| crystal | space group | system | functional | remark | result |
|---|---|---|---|---|---|
| Sr4Zn | Pm-3m | - | LDA | doubtful | density of electronic states g(E) within roughly 0.2 eV on either side of the Fermi level 1.487 states/eV per atom |
| NaCl-type InAs | - | under biaxial strain of -1% in the (001) plane | LDA | - | density of electronic states g(E) within roughly 0.2 eV on either side of the Fermi level 0.568 states/eV per atom; average band velocity magnitude at EF 8.570 10⁵ m/s |
| TiNb3CN3 | Pm-3m | - | r2SCAN | doubtful | density of electronic states g(E) within roughly 0.2 eV on either side of the Fermi level 0.478 states/eV per atom |
| Zr4C2AsSe | P-6m2 | - | HSE06 | - | density of electronic states g(E) within roughly 0.2 eV on either side of the Fermi level 0.313 states/eV per atom |
| RuPt3 | Pmmm | - | LDA | - | density of electronic states g(E) within roughly 0.2 eV on either side of the Fermi level 1.262 states/eV per atom |
| CaPt5 | P6/mmm | on the lattice of CePt5 | PBEsol+SOC | - | density of electronic states g(E) within roughly 0.2 eV on either side of the Fermi level 0.619 states/eV per atom |
| Sr2GeAl7 | P-4m2 | - | HSE12 | - | density of electronic states g(E) within roughly 0.2 eV on either side of the Fermi level 0.197 states/eV per atom |
| PbGeAs2 | I-42d | at the lattice parameters of CdGeAs2 | r2SCAN | - | density of electronic states g(E) within roughly 0.2 eV on either side of the Fermi level 0.320 states/eV per atom |
| CoBi2O6 | P-31m | +2.4% [0001] uniaxial strain, lateral dimensions fixed | r2SCAN | doubtful: two programs disagree under PBEsol | density of electronic states g(E) within roughly 0.2 eV on either side of the Fermi level 0.295 states/eV per atom; near-EF spin polarization -94.71 %; highest spin moment of any atom 2.718 Bohr magnetons; axial stress under uniaxial loading (tensile positive) 3.194 GPa |
| Ag2Al | P-62m | - | r2SCAN | - | density of electronic states g(E) within roughly 0.2 eV on either side of the Fermi level 0.252 states/eV per atom |
| Fe4Ir | I4/m | +1% [110] uniaxial strain | r2SCAN | - | density of electronic states g(E) within roughly 0.2 eV on either side of the Fermi level 0.488 states/eV per atom; near-EF spin polarization -17.17 %; highest spin moment of any atom 2.947 Bohr magnetons; ΔE vs. the undeformed cell 0.663 meV atom⁻¹; axial stress under uniaxial loading (tensile positive) 1.677 GPa |
| Ti2Ru3IrAl2 | P4/mmm | - | optB88-vdW | - | density of electronic states g(E) within roughly 0.2 eV on either side of the Fermi level 0.303 states/eV per atom |